Computed values

crystal	space group	case	functional	remark	result
galena (PbS)	Fm-3m	interstitial Ag	DD-RSH-CAM	-	shortest Ag–S bond length, q = +1 2.64 angstrom
SiO2/Si0.75Ge0.25(001) strained to Si	-	Si dangling bond (backed by two Si and one Ge, a model of the Pb1 centre) near the interface, 1.0 Å into the Si0.75Ge0.25 from interface 1, total charge 0, reaction: Si-Cl + H2O → Si-OH + HCl	RPBE	one path at one site in one model; an end point may not be fully relaxed; not checked against measurements	forward energy barrier 1.42 eV; ETS − EFS 0.71 eV; total-energy change from initial to final state 0.71 eV
diffusion of the pair of substitutional Zr and a vacancy on Al sites along the Σ3 (112)[1-10] symmetric tilt grain boundary in CsCl-type IrAl	-	-	RPBE	not checked against measurements	ΔEm ([1-10]) 2.91 eV; ΔEm ([11-1]) 3.65 eV; migration barrier along the easiest direction, referenced to bulk -0.11 eV; migration barrier in the easiest direction minus the bulk's, plus the segregation energy -0.78 eV
aqueous reaction H2O + H12OSi6 (SMILES O[SiH]1[SiH2][SiH2][SiH2][SiH2][SiH2]1) → SiH(OH)2(SiH2SiH2SiH2SiH2SiH3)	-	non-ionized species at 1 mol·L⁻¹ in pure water, solvent not modeled explicitly	ωB97M-V/C-PCM//B3LYP-D4	checked against only a few measurements	free energy of reaction ΔGr (T = 25 °C) -76.7 kJ/mol